At the DD-r2SCAN level, Ni on Zr's site in monoclinic ZrO2 (space group P21/c) (net spin 2 μB at charge +2 and 1 μB at charge +1, in a metastable form at charge +2) (remark: the same atoms are lower as another defect; from an extrapolated curve; such values missed their lab check) shows a relaxation energy in charge state +2, from the equilibrium geometry of charge state +1 of 1.03 eV and a Huang–Rhys factor in charge state +2, starting from the geometry of charge state +1 of 26.
According to r2SCAN+rVV10 on rescaled r2SCAN geometries, Cᵢ migration in palladium silicide (space group P6̄2m) (remark: not checked against measurements; one hop wasn't confirmed by a DFT saddle, so a barrier may be higher) has an Em (3D diffusion, without ZPE) of 1.49 eV and a migration energy Em for three-dimensional diffusion including r2SCAN ZPE of 1.49 eV.
According to ωB97M-V//r2SCAN+rVV10, the reaction Al* + 3 F* + 2 SiCl4(g) → Al vacancy + AlFCl2(g) + 2 SiFCl3(g) at a top Al atom (originally bonded to 6 F) on α-AlF₃(011̄2) at its sixfold-coordinated site (1.92 nm² cell) (remark: r2SCAN+rVV10 missed its lab check on which materials etch) has an overall energy of reaction per atom etched of 4.91 eV.
At the PBE0-D3(BJ)//ωB97X-D3(BJ) level, the gas-phase reaction Ru(dmpd)2 + SiH(NH2)3 → RuH(dmpd) + Si(NH2)3(CH(C(CH2)(CH3))2) (second reactant: a molecular model of a hydride on nitride; surface modeled: silicon nitride; dmpd: 2,4-dimethylpentadienyl) (remark: not checked against measurements) shows a heat of reaction ΔH at 298 K of 237.4 kJ/mol.
According to optB88-vdW//rev-vdW-DF2, the dissociation of adsorbed IrH(PF₃)₄ to adsorbed IrH(PF₃)₃ and PF₃ on the Ir(111) surface with NH preadsorbed at a coverage of 5.6 nm⁻² (1.61 nm² cell) (remark: the same calculation in rev-vdW-DF2 missed its lab check on clean surfaces' barriers; the layer has a lower arrangement that the search missed; the barrier may be too high, as the path starts above the reactants' lowest state; the layer rearranges into a higher form than its reference, and a lower one may exist; the search may have missed a lower arrangement of the layer; a lower path, on which other bonds change too, may exist; only an estimate, as no saddle converged) has an activation energy (Ea) relative to the adsorbed reactant state of 0.73 eV and a transition-state energy relative to the gas-phase reactant of -0.30 eV.
According to PBE0-D3(BJ)//ωB97X-D3(BJ), the prereaction complex for the ligand exchange HfHF₃(g) + AlH₃(g) → HfH₂F₂(g) + AlH₂F(g) (singlet) (remark: not checked against measurements) has a 298 K enthalpy referenced to the isolated reactants of -141.8 kJ/mol.
According to rev-vdW-DF2, PF₃/SiCl-covered δ-Ni₂Si(100) (b < a < c, Ni-terminated, 8.6 SiCl/nm²) (1.05 nm² cell) (remark: this method missed its lab check on clean surfaces; the layer rearranges into a lower form than its reference; it binds differently on the clean surface) has a ΔE_ads relative to the clean surface (positive = weaker adsorption) of 1.49 eV.
At the PBEsol ΔSCF on r2SCAN+rVV10 geometries level, an Al atom (bonded to O and 2 C, and to O of the surface) of intact adsorbed AlMe2(OiPr) on 4H-SiC(0001), with one OH on each top Si atom (coverage 1.02 per nm²) (remark: not checked against measurements; an idealized termination) shows an Al 2p3/2 core-level shift relative to Al bonded to O and 2 C in gas-phase AlMe2(OiPr) of -1.56 eV.
At the HSE06 on r2SCAN geometries level, interstitial Zn atom at the Ga-type core of the Frank partial of vacancy character in gallium arsenide (space group F4̄3m) (Burgers vector 1/3⟨111⟩, line along ⟨110⟩, fault plane (111), lowest core structure found, one defect per 16.0 Å of line) (remark: the same calculation in r2SCAN missed its lab check in Si) shows a binding energy to the dislocation (positive = attractive) for a mid-gap Fermi level, charge state 0 at the core and +2 in the bulk of 1.56 eV, an Eb to the dislocation (q = +2, Eb > 0 attractive) of 0.72 eV and an Eb to the dislocation (q = 0, Eb > 0 attractive) of 1.77 eV.
At the ωB97M-V//ωB97X-D3(BJ) level, the gas-phase dissociative electron attachment e⁻ + Co(CF3)(CO)4 → Co(CO)4⁻ + CF3 (remark: not checked against measurements; far from the other functionals; the double hybrid and the other functionals disagree) shows a minimum energy thermochemically required for the reaction at 0 K of -0.08 eV.
According to HISS, Al_Ga point defect near the interface of a coherent Al₀.₂₅Ga₀.₇₅N epilayer on GaN(0001) (4.2 Å into the GaN from interface 2, the N face, (000-1), of GaN against Al0.25Ga0.75N, at a site bonded to 4 N) (remark: one site in one model; shallow levels aren't counted) has a q (E_VBM ≤ EF ≤ E_CBM, GaN) of 0.00 e.
According to rev-vdW-DF2, the band of the O-H stretch of weakly hydrogen-bonded OH bonded to Hf and Si (one mode per cell) at the reacting site after the step Hf-O-H* + AlMe3 → Hf-O-AlMe2* + CH4 (earlier: HfCl4 binds at O-H and loses Cl as HCl, then H2O replaces the grafted group's Cl with OH, releasing HCl (three times)) on Q³ α-cristobalite SiO₂(101) surface (4.9 SiOH nm⁻²) (1.6 nm² cell) (remark: such values missed their lab check in r2SCAN+rVV10; the product may have lower forms) has a vibrational frequency in the harmonic approximation of 3520 1/cm.
At the RPBE//r2SCAN+rVV10 level, the reaction AsH3(g) + CH3* → AsH2* + CH4(g) (exchange with a surface group; the molecule's H atom bonds to the surface group's C atom, and the rest of the molecule stays on the surface) at a surface Al atom on otherwise clean AlAs(110) (a neighbouring As bears H, 1.36 nm² cell) (remark: not checked against measurements) shows an activation energy from the adsorbed state of 0.99 eV, an ETS relative to separated reactants of 0.74 eV and a reverse barrier from the adsorbed products of 1.26 eV.
According to transition-state theory with Eckart tunneling on r2SCAN-D4//ωB97X-D3(BJ), the gas-phase reaction of CuI with CH₃CH₂I giving the oxidative-addition product Cu(C₂H₅)I₂ (remark: the same calculation in ωB97M-V missed its lab check on rates; needs a change of spin, so may be far slower; may be far slower at low pressure; a path in another spin may be far faster; backside and radical paths weren't searched) has a common logarithm of the limiting high-pressure second-order rate constant in cm³/(molecule·s) at 100 °C via the triplet pathway of -28.6, a common logarithm of the limiting high-pressure second-order rate constant in cm³/(molecule·s) at 200 °C via the triplet pathway of -25.3, a common logarithm of the limiting high-pressure second-order rate constant in cm³/(molecule·s) at 300 °C via the triplet pathway of -23.1 and a common logarithm of the limiting high-pressure second-order rate constant in cm³/(molecule·s) at 400 °C via the triplet pathway of -21.6.
According to r2SCAN, interstitial Zn near the amorphous-SiO₂-on-amorphous-InGaZnO₄ interface (model 2) (0.7 Å into the amorphous SiO2 from interface 1, bonded to 4 O at charge +2, bonded to 4 O at charge 0) (remark: one site in one model; includes a wider rearrangement of the stack; the same calculation in HSE06 missed its lab check) has a defect effective U parameter centered on charge state +1 of -1.32 eV.
At the PBE0-D3(BJ)/SMD//B3LYP-D4 level, the aqueous cleavage of the Si-H bond of SiH(OH)2-H by OH⁻ (3 further explicit waters, etchant at 1 mol/L, associative path) (remark: this method missed its lab check) shows a Gibbs energy of activation at 25 °C taken as the largest increase from the reactants or any preceding minimum of 50.7 kJ/mol and a lg(k/s⁻¹) per bond from Eyring theory at 25 °C and c(etchant) = 1 mol/L of 3.9.